Simulation summary

[r2SCAN+rVV10] Rb2ThSnTe4 [P2/m]: field gradient Vzz (Th) = -13.7 ×10²¹ V/m², field gradient's asymmetry (Th) = 0.63, quadrupole coupling size (Th) = 1032 MHz, highest NQR line (Th) = 290 MHz, field gradient Vzz (Sn) = 3.48 ×10²¹ V/m², field gradient's asymmetry (Sn) = 0.01
[r2SCAN+rVV10] Ca3MgBr8 [R-3m]: electron mass (in the ab plane) = 0.42 m_e, electron mass (along c) = 0.91 m_e
[r2SCAN meta-GGA] Pd6Au3Sb [P21/m]: states at the Fermi level per eV per atom of its element (Pd 4d) = 0.30, states at the Fermi level per eV per atom of its element (Au 5d) = 0.12, states at the Fermi level per eV per atom of its element (Sb 5s) = 0.11, states at the Fermi level per eV per atom of its element (Sb 5p) = 0.40
[r2SCAN meta-GGA] Pd2ZrAl [R-3m]: interband ε2 (3 eV) = 9.8, interband ε2 (5 eV) = 12